Relaxed structures from a DFT study of interstitial Mn at the Frank partial of interstitial type in Si (Fd-3m)

They can include metastable forms and reference structures, such as a clean host or a free molecule. Learned potentials proposed many of the starting structures, and made any amorphous part.

The defect in the dipole's cell (MnSi624, charge +1, net moment 4 μB), relaxed in r2SCAN:
625
Lattice="20.0514 -20.3168 -0.0005 20.2121 20.3168 -0.0013 0 0 15.3992" pbc="T T T"
Si 25.357 -12.398 0.019
Si 18.647 -9.759 0.019
Si 14.116 -9.161 0.006
Si 20.895 -9.012 0.038
Si 14.133 -6.769 0.043
Si 25.56 6.792 0.037
Si 18.797 9.019 0.037
Si 25.578 9.184 0.001
Si 21.045 9.77 0.016
Si 14.334 12.4 0.019
Si 25.369 -10.055 0.055
Si 27.654 -9.529 0.097
Si 27.648 -7.147 0.108
Si 20.917 -6.661 0.075
Si 29.915 -6.581 0.111
Si 23.196 -5.976 0.092
Si 16.368 -5.898 0.066
Si 29.947 -4.19 0.131
Si 23.235 -3.6 0.129
Si 16.381 -3.518 0.115
Si 11.798 -2.812 0.12
Si 18.659 -2.738 0.123
Si 21.036 2.751 0.122
Si 27.894 2.843 0.108
Si 23.314 3.533 0.111
Si 16.451 3.603 0.136
Si 23.327 5.914 0.062
Si 16.495 5.979 0.096
Si 9.777 6.556 0.129
Si 18.773 6.668 0.075
Si 12.042 7.132 0.114
Si 12.04 9.511 0.092
Si 14.321 10.055 0.057
Si 25.52 -2.893 0.15
Si 18.709 -0.366 0.185
Si 20.984 0.379 0.181
Si 14.166 2.891 0.164
Si 9.757 4.16 0.175
Si 25.5 -0.473 0.261
Si 14.175 0.471 0.276
Si 11.914 -0.296 0.424
Si 27.75 0.315 0.353
Si 8.298 -1.339 1.474
Si 31.338 1.361 1.477
Si 6.01 -1.137 1.6
Si 33.637 1.158 1.629
Si 33.688 -1.105 1.667
Si 5.953 1.124 1.658
Si 3.843 1.954 1.743
Si 37.813 1.983 1.74
Si 22.082 18.348 1.736
Si 19.746 -19.148 1.756
Si 17.562 -15.993 1.842
Si 6.383 -4.766 1.842
Si 8.502 -3.634 1.841
Si 35.807 -1.939 1.761
Si 31.189 3.668 1.846
Si 33.31 4.793 1.845
Si 22.127 16.007 1.837
Si 19.935 19.158 1.757
Si 24.117 -16.064 1.872
Si 19.757 -15.203 1.859
Si 26.44 -13.257 1.943
Si 13.08 -13.197 1.872
Si 19.753 -12.872 1.9
Si 15.265 -12.226 1.892
Si 21.987 -12.148 1.92
Si 15.272 -9.869 1.928
Si 10.808 -9.568 1.893
Si 17.501 -9.016 1.947
Si 10.854 -7.19 1.889
Si 33.328 -4.727 1.885
Si 35.623 -4.244 1.87
Si 6.361 4.735 1.899
Si 28.839 7.222 1.888
Si 22.193 9.032 1.944
Si 28.885 9.6 1.891
Si 24.421 9.89 1.923
Si 17.704 12.153 1.918
Si 24.429 12.247 1.887
Si 19.937 12.883 1.897
Si 26.611 13.225 1.867
Si 13.249 13.259 1.947
Si 19.933 15.214 1.856
Si 28.737 -10.45 2.025
Si 22.006 -9.813 1.96
Si 24.281 -9.191 1.982
Si 31.006 -7.526 2.014
Si 24.297 -6.829 2.014
Si 17.517 -6.655 1.987
Si 26.576 -6.215 2.035
Si 12.976 -6.029 1.971
Si 19.779 -5.882 2.004
Si 12.966 -3.593 2.035
Si 19.81 -3.518 2.044
Si 15.227 -2.736 2.047
Si 24.469 2.752 2.043
Si 19.883 3.53 2.044
Si 26.728 3.62 2.025
Si 19.915 5.893 2.003
Si 26.718 6.057 1.965
Si 13.109 6.201 2.043
Si 22.176 6.67 1.984
Si 15.387 6.824 2.018
Si 8.693 7.488 2.039
Si 15.409 9.188 1.983
Si 17.684 9.817 1.959
Si 10.956 10.417 2.021
Si 26.597 -3.81 2.07
Si 28.884 -3.245 2.072
Si 22.098 -2.788 2.057
Si 22.121 -0.411 2.113
Si 17.571 0.422 2.119
Si 17.595 2.798 2.063
Si 10.792 3.153 2.135
Si 13.071 3.795 2.08
Si 15.304 -0.341 2.174
Si 24.385 0.356 2.16
Si 28.79 -0.649 2.35
Si 10.877 0.716 2.425
Si 8.825 -0.07 3.336
Si 5.032 -1.927 3.547
Si 30.87 0.264 3.459
Si 32.529 -1.558 3.628
Si 7.152 1.594 3.577
Si 34.653 1.951 3.559
Si 20.758 -18.343 3.685
Si 2.877 -1.16 3.651
Si 36.832 -1.138 3.672
Si 2.843 1.153 3.667
Si 36.807 1.176 3.652
Si 18.919 18.355 3.684
Si 20.831 -16.002 3.779
Si 23.047 -15.267 3.8
Si 16.47 -15.223 3.773
Si 23.075 -12.954 3.842
Si 16.432 -12.901 3.813
Si 18.645 -12.097 3.829
Si 11.955 -10.222 3.82
Si 9.706 -6.538 3.804
Si 5.179 -4.216 3.758
Si 9.726 -4.148 3.789
Si 32.23 -3.882 3.813
Si 7.444 3.878 3.82
Si 29.981 4.189 3.801
Si 34.512 4.242 3.762
Si 29.989 6.577 3.805
Si 32.126 7.732 3.801
Si 27.738 10.254 3.817
Si 21.049 12.111 3.826
Si 27.783 12.618 3.796
Si 23.261 12.92 3.808
Si 16.614 12.957 3.84
Si 23.223 15.241 3.767
Si 16.64 15.272 3.797
Si 18.856 16.012 3.776
Si 25.354 -12.402 3.869
Si 25.364 -10.061 3.905
Si 18.649 -9.756 3.869
Si 27.649 -9.541 3.949
Si 14.117 -9.159 3.856
Si 20.897 -9.01 3.888
Si 14.133 -6.768 3.893
Si 20.92 -6.659 3.925
Si 23.199 -5.973 3.943
Si 16.368 -5.897 3.916
Si 29.907 -4.328 3.936
Si 23.328 5.914 3.912
Si 16.495 5.978 3.946
Si 18.773 6.668 3.925
Si 25.561 6.791 3.889
Si 18.797 9.019 3.887
Si 25.579 9.184 3.851
Si 12.04 9.512 3.948
Si 21.045 9.77 3.866
Si 14.322 10.052 3.906
Si 14.336 12.397 3.87
Si 27.629 -7.161 3.961
Si 29.914 -6.684 3.979
Si 23.238 -3.596 3.979
Si 16.381 -3.517 3.965
Si 25.524 -2.884 4.002
Si 11.798 -2.812 3.97
Si 18.66 -2.738 3.973
Si 18.71 -0.366 4.036
Si 20.986 0.378 4.033
Si 21.037 2.751 3.972
Si 14.165 2.891 4.014
Si 27.906 2.866 3.962
Si 23.314 3.533 3.961
Si 16.451 3.603 3.986
Si 9.757 4.16 4.026
Si 9.776 6.556 3.979
Si 12.042 7.132 3.966
Mn 29.986 -1.879 4.07
Si 25.517 -0.462 4.104
Si 14.175 0.471 4.127
Si 27.768 0.351 4.243
Si 11.914 -0.296 4.275
Si 8.297 -1.339 5.323
Si 6.009 -1.137 5.449
Si 31.466 1.47 5.416
Si 5.952 1.124 5.507
Si 33.73 1.164 5.487
Si 19.745 -19.147 5.605
Si 35.844 -1.945 5.602
Si 33.737 -1.102 5.555
Si 3.842 1.954 5.592
Si 37.812 1.984 5.59
Si 22.082 18.349 5.584
Si 19.934 19.159 5.604
Si 24.117 -16.064 5.722
Si 17.562 -15.991 5.693
Si 19.758 -15.202 5.709
Si 13.093 -13.175 5.725
Si 15.275 -12.214 5.743
Si 10.808 -9.568 5.744
Si 10.854 -7.19 5.739
Si 6.383 -4.766 5.692
Si 33.318 -4.731 5.748
Si 35.617 -4.246 5.716
Si 8.502 -3.634 5.691
Si 31.212 3.743 5.721
Si 6.361 4.735 5.749
Si 33.334 4.824 5.702
Si 28.838 7.222 5.741
Si 28.885 9.601 5.742
Si 24.429 12.247 5.737
Si 19.937 12.883 5.747
Si 26.611 13.226 5.717
Si 19.933 15.214 5.704
Si 22.127 16.007 5.686
Si 26.44 -13.257 5.794
Si 19.754 -12.871 5.75
Si 21.989 -12.145 5.77
Si 15.277 -9.861 5.778
Si 22.008 -9.81 5.81
Si 24.284 -9.187 5.833
Si 17.505 -9.012 5.798
Si 17.519 -6.652 5.837
Si 12.976 -6.029 5.822
Si 26.719 6.057 5.818
Si 22.177 6.67 5.834
Si 22.194 9.032 5.794
Si 15.41 9.187 5.833
Si 17.684 9.817 5.809
Si 24.421 9.89 5.773
Si 17.704 12.153 5.768
Si 13.252 13.256 5.793
Si 28.738 -10.45 5.879
Si 31.011 -7.531 5.908
Si 24.302 -6.823 5.865
Si 26.583 -6.21 5.893
Si 19.782 -5.88 5.854
Si 26.606 -3.799 5.917
Si 12.966 -3.593 5.885
Si 19.813 -3.517 5.893
Si 22.101 -2.786 5.909
Si 15.227 -2.736 5.898
Si 17.596 2.798 5.913
Si 24.472 2.751 5.891
Si 19.884 3.529 5.893
Si 26.729 3.618 5.882
Si 13.07 3.795 5.93
Si 19.915 5.893 5.853
Si 13.109 6.201 5.895
Si 15.387 6.824 5.868
Si 8.693 7.488 5.89
Si 10.958 10.414 5.884
Si 28.892 -3.204 5.97
Si 22.129 -0.41 5.963
Si 15.305 -0.341 6.024
Si 17.571 0.422 5.969
Si 24.397 0.353 6.01
Si 10.791 3.153 5.985
Si 28.877 -0.669 6.2
Si 10.875 0.716 6.275
Si 8.824 -0.07 7.186
Si 30.886 0.136 7.211
Si 5.031 -1.926 7.396
Si 7.15 1.593 7.428
Si 34.688 1.955 7.433
Si 20.757 -18.343 7.536
Si 32.523 -1.568 7.461
Si 2.876 -1.159 7.5
Si 36.844 -1.14 7.526
Si 2.842 1.153 7.517
Si 36.832 1.173 7.517
Si 18.928 18.353 7.536
Si 20.832 -16.001 7.629
Si 23.048 -15.264 7.65
Si 16.476 -15.219 7.626
Si 5.179 -4.215 7.607
Si 9.725 -4.148 7.639
Si 34.521 4.245 7.619
Si 27.782 12.618 7.647
Si 23.223 15.242 7.616
Si 16.638 15.271 7.645
Si 18.855 16.011 7.624
Si 23.078 -12.951 7.692
Si 16.435 -12.898 7.665
Si 25.357 -12.396 7.719
Si 18.648 -12.095 7.68
Si 11.955 -10.221 7.672
Si 18.65 -9.755 7.719
Si 14.117 -9.158 7.706
Si 20.898 -9.009 7.738
Si 14.133 -6.768 7.744
Si 9.705 -6.537 7.654
Si 32.254 -3.862 7.67
Si 7.444 3.878 7.671
Si 29.965 4.198 7.659
Si 29.984 6.583 7.663
Si 25.56 6.792 7.74
Si 32.125 7.734 7.653
Si 18.797 9.019 7.736
Si 25.578 9.184 7.702
Si 21.045 9.77 7.716
Si 27.738 10.255 7.668
Si 21.049 12.111 7.675
Si 14.336 12.398 7.72
Si 23.261 12.92 7.658
Si 16.614 12.957 7.69
Si 25.371 -10.053 7.756
Si 27.656 -9.526 7.799
Si 27.651 -7.143 7.814
Si 20.921 -6.658 7.776
Si 29.915 -6.57 7.824
Si 23.2 -5.973 7.795
Si 16.369 -5.897 7.766
Si 23.242 -3.597 7.83
Si 16.382 -3.517 7.815
Si 11.798 -2.812 7.82
Si 18.661 -2.737 7.823
Si 21.038 2.75 7.821
Si 27.908 2.831 7.807
Si 23.316 3.532 7.81
Si 16.451 3.602 7.835
Si 23.328 5.913 7.762
Si 16.495 5.978 7.796
Si 9.776 6.555 7.83
Si 18.773 6.668 7.775
Si 12.042 7.129 7.819
Si 12.041 9.508 7.805
Si 14.321 10.053 7.756
Si 29.952 -4.172 7.863
Si 25.528 -2.889 7.858
Si 18.713 -0.366 7.885
Si 20.989 0.378 7.881
Si 14.165 2.891 7.864
Si 9.756 4.159 7.876
Si 25.533 -0.468 7.954
Si 14.175 0.471 7.976
Si 11.913 -0.297 8.124
Si 27.802 0.293 8.09
Si 8.294 -1.339 9.174
Si 31.401 1.38 9.203
Si 6.006 -1.137 9.301
Si 33.686 1.158 9.32
Si 35.844 -1.944 9.449
Si 33.739 -1.104 9.381
Si 5.949 1.124 9.358
Si 3.839 1.954 9.444
Si 22.085 18.348 9.436
Si 19.755 -19.147 9.462
Si 17.566 -15.991 9.545
Si 6.383 -4.766 9.542
Si 8.501 -3.634 9.541
Si 37.825 1.984 9.452
Si 33.315 4.798 9.55
Si 22.127 16.007 9.535
Si 19.939 19.158 9.457
Si 24.117 -16.063 9.572
Si 19.76 -15.201 9.56
Si 26.441 -13.255 9.644
Si 13.084 -13.195 9.573
Si 19.756 -12.87 9.601
Si 15.268 -12.224 9.593
Si 21.99 -12.144 9.621
Si 15.274 -9.868 9.628
Si 10.807 -9.567 9.595
Si 17.503 -9.015 9.647
Si 10.854 -7.189 9.59
Si 33.333 -4.731 9.597
Si 35.626 -4.245 9.57
Si 31.196 3.675 9.553
Si 6.361 4.736 9.598
Si 28.835 7.227 9.595
Si 22.193 9.032 9.644
Si 28.884 9.604 9.595
Si 24.42 9.891 9.623
Si 17.704 12.153 9.618
Si 24.428 12.248 9.587
Si 19.938 12.883 9.597
Si 26.611 13.226 9.567
Si 13.251 13.258 9.642
Si 19.933 15.214 9.554
Si 28.739 -10.445 9.727
Si 22.01 -9.809 9.66
Si 24.285 -9.185 9.683
Si 31.002 -7.501 9.734
Si 24.305 -6.821 9.716
Si 17.518 -6.654 9.687
Si 26.585 -6.205 9.741
Si 12.976 -6.028 9.672
Si 19.781 -5.881 9.704
Si 12.966 -3.593 9.735
Si 19.813 -3.518 9.743
Si 15.227 -2.736 9.747
Si 24.472 2.749 9.74
Si 19.883 3.529 9.743
Si 26.731 3.608 9.724
Si 19.915 5.893 9.703
Si 26.72 6.05 9.664
Si 13.109 6.199 9.746
Si 22.177 6.67 9.683
Si 15.387 6.824 9.718
Si 8.694 7.492 9.739
Si 15.41 9.188 9.683
Si 17.684 9.817 9.658
Si 10.955 10.436 9.726
Si 26.623 -3.798 9.77
Si 28.901 -3.155 9.814
Si 22.101 -2.787 9.758
Si 22.133 -0.411 9.81
Si 17.572 0.422 9.818
Si 17.596 2.798 9.763
Si 10.791 3.152 9.835
Si 13.071 3.794 9.781
Si 15.305 -0.342 9.873
Si 24.403 0.352 9.856
Si 28.832 -0.714 10.1
Si 10.876 0.715 10.124
Si 8.825 -0.07 11.035
Si 30.864 0.086 11.046
Si 5.029 -1.927 11.249
Si 32.532 -1.581 11.293
Si 7.152 1.594 11.276
Si 34.656 1.947 11.268
Si 20.758 -18.343 11.394
Si 2.873 -1.16 11.355
Si 36.841 -1.141 11.374
Si 2.843 1.153 11.372
Si 36.808 1.172 11.359
Si 18.926 18.354 11.387
Si 20.832 -16.001 11.481
Si 23.049 -15.264 11.5
Si 16.47 -15.223 11.475
Si 23.078 -12.951 11.542
Si 16.432 -12.902 11.514
Si 18.645 -12.097 11.529
Si 11.954 -10.226 11.52
Si 9.705 -6.537 11.504
Si 5.178 -4.215 11.457
Si 9.725 -4.147 11.489
Si 32.246 -3.871 11.514
Si 7.444 3.879 11.52
Si 29.965 4.178 11.495
Si 34.514 4.238 11.465
Si 29.987 6.568 11.506
Si 32.123 7.727 11.5
Si 27.736 10.257 11.519
Si 21.048 12.111 11.526
Si 27.781 12.62 11.497
Si 23.26 12.921 11.508
Si 16.614 12.957 11.54
Si 23.222 15.242 11.467
Si 16.645 15.271 11.496
Si 18.859 16.012 11.475
Si 25.357 -12.396 11.569
Si 25.371 -10.053 11.605
Si 18.649 -9.757 11.569
Si 27.656 -9.526 11.648
Si 14.116 -9.161 11.556
Si 20.897 -9.01 11.588
Si 14.133 -6.769 11.593
Si 20.92 -6.659 11.625
Si 23.199 -5.973 11.643
Si 16.368 -5.898 11.616
Si 23.328 5.913 11.611
Si 16.495 5.979 11.646
Si 18.773 6.669 11.625
Si 25.561 6.789 11.586
Si 18.797 9.02 11.587
Si 25.579 9.182 11.55
Si 12.039 9.517 11.646
Si 21.045 9.771 11.566
Si 14.321 10.053 11.605
Si 14.336 12.397 11.567
Si 27.652 -7.144 11.661
Si 29.916 -6.567 11.669
Si 29.936 -4.171 11.701
Si 23.242 -3.597 11.68
Si 16.381 -3.518 11.665
Si 25.529 -2.888 11.704
Si 11.798 -2.812 11.67
Si 18.66 -2.738 11.672
Si 18.712 -0.366 11.733
Si 20.989 0.378 11.728
Si 21.037 2.75 11.671
Si 27.899 2.831 11.66
Si 14.166 2.89 11.714
Si 23.314 3.532 11.658
Si 16.452 3.603 11.685
Si 9.757 4.16 11.725
Si 9.777 6.557 11.679
Si 12.041 7.135 11.665
Si 25.522 -0.466 11.811
Si 14.175 0.47 11.826
Si 27.78 0.309 11.944
Si 11.914 -0.297 11.974
Si 8.297 -1.339 13.023
Si 31.382 1.36 13.036
Si 6.009 -1.137 13.15
Si 33.732 -1.108 13.221
Si 5.954 1.125 13.208
Si 33.67 1.153 13.166
Si 19.738 -19.147 13.312
Si 35.839 -1.944 13.299
Si 3.845 1.954 13.294
Si 37.802 1.981 13.299
Si 22.077 18.349 13.29
Si 19.928 19.158 13.313
Si 24.118 -16.063 13.422
Si 17.561 -15.994 13.394
Si 19.756 -15.204 13.409
Si 13.081 -13.201 13.422
Si 15.264 -12.227 13.441
Si 10.807 -9.569 13.443
Si 10.854 -7.191 13.439
Si 6.382 -4.765 13.392
Si 33.333 -4.736 13.436
Si 35.626 -4.246 13.417
Si 8.501 -3.634 13.391
Si 31.19 3.659 13.395
Si 6.362 4.736 13.448
Si 33.308 4.79 13.396
Si 28.837 7.22 13.439
Si 28.885 9.599 13.442
Si 24.429 12.247 13.436
Si 19.937 12.884 13.447
Si 26.61 13.227 13.417
Si 19.934 15.215 13.406
Si 22.127 16.008 13.387
Si 26.441 -13.255 13.493
Si 19.753 -12.872 13.45
Si 21.988 -12.146 13.47
Si 15.272 -9.87 13.477
Si 22.008 -9.811 13.509
Si 24.284 -9.187 13.531
Si 17.501 -9.017 13.497
Si 17.517 -6.656 13.536
Si 12.976 -6.029 13.521
Si 26.718 6.053 13.515
Si 22.177 6.669 13.533
Si 22.193 9.031 13.493
Si 15.409 9.19 13.533
Si 17.683 9.818 13.509
Si 24.42 9.89 13.472
Si 17.703 12.154 13.469
Si 13.25 13.255 13.491
Si 28.739 -10.446 13.575
Si 31.002 -7.507 13.575
Si 24.303 -6.824 13.564
Si 26.583 -6.208 13.587
Si 19.779 -5.882 13.553
Si 26.619 -3.801 13.618
Si 12.966 -3.593 13.584
Si 19.81 -3.519 13.593
Si 22.098 -2.789 13.606
Si 15.227 -2.737 13.597
Si 24.467 2.75 13.591
Si 17.596 2.798 13.613
Si 19.884 3.529 13.592
Si 26.724 3.614 13.571
Si 13.071 3.795 13.629
Si 19.915 5.893 13.552
Si 13.109 6.201 13.592
Si 15.387 6.825 13.568
Si 8.694 7.491 13.588
Si 10.955 10.432 13.572
Si 28.898 -3.165 13.657
Si 22.122 -0.412 13.662
Si 15.305 -0.342 13.723
Si 17.572 0.421 13.667
Si 24.387 0.353 13.705
Si 10.792 3.153 13.684
Si 28.815 -0.724 13.936
Si 10.877 0.716 13.974
Si 8.826 -0.071 14.885
Si 30.841 0.072 14.886
Si 5.032 -1.927 15.097
Si 32.514 -1.587 15.129
Si 7.154 1.594 15.127
Si 34.631 1.941 15.122
Si 20.759 -18.343 15.236
Si 2.876 -1.159 15.202
Si 36.82 -1.142 15.233
Si 2.844 1.153 15.217
Si 36.79 1.172 15.214
Si 18.91 18.355 15.243
Si 20.831 -16.001 15.329
Si 23.048 -15.265 15.349
Si 16.467 -15.226 15.323
Si 5.179 -4.215 15.308
Si 9.725 -4.148 15.338
Si 29.966 4.179 15.339
Si 34.509 4.234 15.312
Si 32.123 7.728 15.348
Si 27.782 12.618 15.346
Si 23.223 15.241 15.317
Si 16.641 15.273 15.346
Si 18.856 16.012 15.327
Si 23.077 -12.952 15.391
Si 16.429 -12.904 15.362
Si 18.643 -12.099 15.378
Si 11.954 -10.225 15.369
Si 9.705 -6.537 15.353
Si 32.251 -3.877 15.355
Si 7.445 3.878 15.37
Si 29.988 6.57 15.354
Si 27.737 10.255 15.367
Si 21.049 12.111 15.375
Si 23.261 12.92 15.357
Si 16.612 12.958 15.392
